{"compound": "tetragonal NpPt2Si2", "space_group": "P4/nmm", "method": "r2SCAN", "remark": "the magnetic order is undecided", "largest atomic moment [μB]": 3.71, "magnetisation [T]": 0.00, "size of the spin polarisation at Fermi level [%]": 0.0, "lead of parallel spins over the best other order [meV per magnetic atom]": -1}